Simulation summary

CSi3Sn (No. 8) by r²SCAN -> ⟨dNN⟩ for Si 2.086 Å
C2GeSi5Sn2 (No. 8) by r²SCAN -> ⟨dNN⟩ for Si 2.042 Å, ⟨dNN⟩ for Ge 2.386 Å
Sr2Ir2Si5Ge (Amm2) by r²SCAN -> ⟨dNN⟩ for Si 2.390 Å
SnSi4Ge4C (Cm) by r²SCAN -> ⟨dNN⟩ for Si 2.193 Å, ⟨dNN⟩ for Ge 2.373 Å